DFT results

Crystal  Space group  Method  Energy of mixing ΔE_mix (reference states: GaAlO3 and GaScO3, both in space group Cm) [meV atom⁻¹]
triclinic Ga2ScAlO6  P1, no. 1  DFT (PBEsol)  3.832